{"compound": "Ga4 Ge1 Sb2 Se1", "space_group": "I-4, no. 82", "method": "r2SCAN+rVV10", "total magnetic moment per atom [μB/atom]": 0.00}
{"compound": "Au1 Mn7 N2", "space_group": "P4/mmm, no. 123", "method": "r2SCAN meta-GGA", "total magnetic moment per atom [μB/atom]": 1.69}
{"compound": "TaNb4Se2S2", "space_group": "C2/m", "method": "DFT-LDA", "total magnetic moment per atom [μB/atom]": 0.00}
{"compound": "Au2 Sr1 Zn9", "space_group": "I4₁/amd, no. 141", "method": "r2SCAN meta-GGA", "total magnetic moment per atom [μB/atom]": 0.00}